First-principles data

At the DFT (PBEsol) level, tetragonal ScSr2VO6 (P4/mmm, tetragonal) shows a density of states N(E) averaged over approximately EF ± 0.2 eV of 0.111 states/eV per atom.

At the DFT (PBE) level, cubic NiSnC (F-43m, cubic) shows a density of states N(E) averaged over approximately EF ± 0.2 eV of 0.458 states/eV per atom and a mean magnitude of the group velocity on the Fermi surface of 5.140 10⁵ m/s.

At the DFT (PBEsol) level, trigonal Pd3AuSn2 (P-3m1, trigonal) (ε_[1-100] = +2%, uniaxial) shows a density of states N(E) averaged over approximately EF ± 0.2 eV of 0.361 states/eV per atom, a strain energy of 1.622 meV atom⁻¹ and a uniaxial stress (+ tensile, − compressive) of 1.340 GPa.

According to DFT (PBE), orthorhombic IrNiGe2 (Pmn2_1, orthorhombic) (+0.5% equibiaxial strain in (001)) (remark: doubtful) has a density of states N(E) averaged over approximately EF ± 0.2 eV of 0.198 states/eV per atom.

According to DFT (PBEsol), LaFe2P2 (I4/mmm) has a density of states N(E) averaged over approximately EF ± 0.2 eV of 0.695 states/eV per atom, an isotropically averaged Drude plasma energy of 4.062 eV, a basal-plane Drude plasma energy ħω_p of 3.566 eV, a free-carrier plasma energy in the c direction of 4.906 eV, an orientation-averaged ρλ product of 11.22 10⁻¹⁶ Ω m² and a basal-plane ρλ of 14.30 10⁻¹⁶ Ω m².

At the DFT (PBE) level, a 2D sheet of indium sesquitelluride (strained +1.5% along both in-plane axes) shows a density of states N(E) averaged over approximately EF ± 0.2 eV of 0.403 states/eV per atom, a strain energy of 3.262 meV atom⁻¹ and an average in-plane stress (tensile positive) of 1.114 N/m.

At the rev-vdW-DF2 level, NbPI (P-6m2) (at 2 GPa) shows a density of states N(E) averaged over approximately EF ± 0.2 eV of 0.629 states/eV per atom.

At the DFT (PBEsol) level, orthorhombic ordered TaAs0.5P0.5 (Imm2, orthorhombic) (+1.6% equibiaxial strain in (100)) (remark: doubtful: the k-mesh, or the interpolation on it, may be too coarse) shows a density of states N(E) averaged over approximately EF ± 0.2 eV of 0.140 states/eV per atom.